Computed values

| Crystal | Space group | Case | Functional | Remark | Result |
|---|---|---|---|---|---|
| Si-I | - | nearest-neighbor N_i–Sb_Si pair, in its lowest form at each charge | HSE | - | relaxation volume (charge +1, Fermi level at the valence band top) 17.0 Å³; relaxation volume (charge +1, Fermi level at the conduction band bottom) 14.2 Å³; slope of the formation energy with tensile biaxial strain in the (001) plane (charge +1, Fermi level at the valence band top, minimum over orientations) -213 meV/%; slope of the formation energy with tensile biaxial strain in the (001) plane (charge +1, Fermi level at the valence band top, maximum over orientations) 33 meV/%; slope of the formation energy with tensile strain under uniaxial stress along [110] (charge +1, Fermi level at the valence band top, minimum over orientations) -105 meV/%; slope of the formation energy with tensile strain under uniaxial stress along [110] (charge +1, Fermi level at the valence band top, maximum over orientations) 75 meV/% |
| hexagonal GaN | - | nearest-neighbor V_N–Sc_Ga pair, in its lowest form at each charge | HSE | not checked against measurements | relaxation volume (charge +1, Fermi level at the valence band top) 3.1 Å³; relaxation volume (charge +1, Fermi level at the conduction band bottom) 9.2 Å³; slope of the formation energy with tensile biaxial strain in the (001) plane (charge +1, Fermi level at the valence band top) -122 meV/%; slope of the formation energy with tensile strain under uniaxial stress along [100] (charge +1, Fermi level at the valence band top, minimum over orientations) -53 meV/%; slope of the formation energy with tensile strain under uniaxial stress along [100] (charge +1, Fermi level at the valence band top, maximum over orientations) -19 meV/% |
| monoclinic ZrO2 | P21/c | Cl on O's site next to Mg on Zr's site, in its lowest form at each charge | HSE | not checked against measurements | relaxation volume (charge -1, Fermi level at the valence band top) 7.5 Å³; relaxation volume (charge -1, Fermi level at the conduction band bottom) 8.0 Å³; slope of the formation energy with tensile biaxial strain in the (001) plane (charge -1, Fermi level at the valence band top) -150 meV/%; slope of the formation energy with tensile strain under uniaxial stress along [100] (charge -1, Fermi level at the valence band top) -72 meV/% |
| MoP | P-6m2 | F migration by the interstitial mechanism, at the highest saddle for diffusion in three dimensions, F next to 1 P and 1 Mo | r²SCAN | rough, from a coarse k-mesh | relaxation volume 12.5 Å³ |
| wurtzite BeO | - | nearest-neighbor H_i–B_Be pair, in its lowest form at each charge | r²SCAN | not checked against measurements | relaxation volume (charge 0) 4.3 Å³; slope of the formation energy with tensile biaxial strain in the (001) plane (charge 0) -108 meV/%; slope of the formation energy with tensile strain under uniaxial stress along [100] (charge 0, minimum over orientations) -64 meV/%; slope of the formation energy with tensile strain under uniaxial stress along [100] (charge 0, maximum over orientations) 5 meV/% |
| alpha-Al2O3 | - | C_i, in its lowest form at each charge | r²SCAN | a doubtful state; not checked against measurements | relaxation volume (charge -2, Fermi level at the valence band top) 15.1 Å³; relaxation volume (charge -2, Fermi level at the conduction band bottom) -0.8 Å³; slope of the formation energy with tensile biaxial strain in the (001) plane (charge -2, Fermi level at the valence band top) -651 meV/%; slope of the formation energy with tensile strain under uniaxial stress along [100] (charge -2, Fermi level at the valence band top, minimum over orientations) -256 meV/%; slope of the formation energy with tensile strain under uniaxial stress along [100] (charge -2, Fermi level at the valence band top, maximum over orientations) -208 meV/% |
| zinc-blende BN | - | nearest-neighbor Si_B–C_N pair, in its lowest form at each charge | HSE | not checked against measurements | relaxation volume (charge +1, Fermi level at the valence band top) 8.3 Å³; relaxation volume (charge +1, Fermi level at the conduction band bottom) 8.9 Å³; slope of the formation energy with tensile biaxial strain in the (001) plane (charge +1, Fermi level at the valence band top) -328 meV/%; slope of the formation energy with tensile strain under uniaxial stress along [110] (charge +1, Fermi level at the valence band top, minimum over orientations) -190 meV/%; slope of the formation energy with tensile strain under uniaxial stress along [110] (charge +1, Fermi level at the valence band top, maximum over orientations) -141 meV/% |
| 4H-CSi | - | nearest-neighbor As_Si–Al_Si pair, in its lowest form at each charge | DD-r2SCAN | not checked against measurements | relaxation volume (charge 0) 5.4 Å³; slope of the formation energy with tensile biaxial strain in the (001) plane (charge 0) -143 meV/%; slope of the formation energy with tensile strain under uniaxial stress along [100] (charge 0, minimum over orientations) -59 meV/%; slope of the formation energy with tensile strain under uniaxial stress along [100] (charge 0, maximum over orientations) -56 meV/% |
| zircon-type HfO4Si | - | nearest-neighbor N_O–F_O pair, in its lowest form at each charge | r²SCAN | the pair may not be bound; not checked against measurements | relaxation volume (charge +2, Fermi level at the valence band top) 3.4 Å³; relaxation volume (charge +2, Fermi level at the conduction band bottom) 11.3 Å³; slope of the formation energy with tensile biaxial strain in the (001) plane (charge +2, Fermi level at the valence band top) -4 meV/%; slope of the formation energy with tensile strain under uniaxial stress along [100] (charge +2, Fermi level at the valence band top, minimum over orientations) -8 meV/%; slope of the formation energy with tensile strain under uniaxial stress along [100] (charge +2, Fermi level at the valence band top, maximum over orientations) 4 meV/% |
| NTi2 | P42/mnm, #136 | V_N–Br complex, Br next to 6 Ti | r²SCAN | rough, from a coarse k-mesh | relaxation volume 18.7 Å³ |
| monoclinic HfO2 | - | nearest-neighbor Sn_Hf–Ba_Hf pair, in its lowest form at each charge | HSE | not checked against measurements | relaxation volume (charge -2, Fermi level at the valence band top) 21.7 Å³; relaxation volume (charge -2, Fermi level at the conduction band bottom) 21.6 Å³; slope of the formation energy with tensile biaxial strain in the (001) plane (charge -2, Fermi level at the valence band top) -397 meV/%; slope of the formation energy with tensile strain under uniaxial stress along [100] (charge -2, Fermi level at the valence band top) -207 meV/% |
| rutile GeO2 | P42/mnm | Hg on Ge's site, in its lowest form at each charge | HSE | not checked against measurements | relaxation volume (charge -2, Fermi level at the valence band top) 19.4 Å³; relaxation volume (charge -2, Fermi level at the conduction band bottom) 2.5 Å³; slope of the formation energy with tensile biaxial strain in the (001) plane (charge -2, Fermi level at the valence band top) -334 meV/%; slope of the formation energy with tensile strain under uniaxial stress along [100] (charge -2, Fermi level at the valence band top) -92 meV/% |
| wurtzite OZn | - | nearest-neighbor Na_Zn–Li_Zn pair, in its lowest form at each charge | r²SCAN | the pair may not be bound; not checked against measurements | relaxation volume (charge -2, Fermi level at the valence band top) 0.8 Å³; relaxation volume (charge -2, Fermi level at the conduction band bottom) -2.5 Å³; slope of the formation energy with tensile biaxial strain in the (001) plane (charge -2, Fermi level at the valence band top) -13 meV/%; slope of the formation energy with tensile strain under uniaxial stress along [100] (charge -2, Fermi level at the valence band top) -3 meV/% |
| Al3Y | P63/mmc, #194 | nearest-neighbor V_Y–Cl_i pair | r²SCAN | another form may be the real one | relaxation volume (288-site supercell) 4.4 Å³; distance from the defect atom to the nearest Al atom 2.40 Å; distance from the Cl defect atom to the center of the vacant site 1.62 Å; Bader charge of the Cl defect atom -1.12 e |
| zinc-blende GaP | - | nearest-neighbor Zn_Ga–Cd_Ga pair, in its lowest form at each charge | HSE | not checked against measurements | relaxation volume (charge 0) 8.3 Å³; slope of the formation energy with tensile biaxial strain in the (001) plane (charge 0, minimum over orientations) -80 meV/%; slope of the formation energy with tensile biaxial strain in the (001) plane (charge 0, maximum over orientations) 4 meV/%; slope of the formation energy with tensile strain under uniaxial stress along [110] (charge 0, minimum over orientations) -67 meV/%; slope of the formation energy with tensile strain under uniaxial stress along [110] (charge 0, maximum over orientations) 71 meV/% |
| zinc-blende AlAs | F-43m | La on Al's site next to a vacancy of Al, in the lowest form on its migration path | GGA-PBEsol | not checked against measurements | relaxation volume (charge -3, Fermi level at the valence band top) 1.8 Å³; relaxation volume (charge -3, Fermi level at the conduction band bottom) 13.0 Å³ |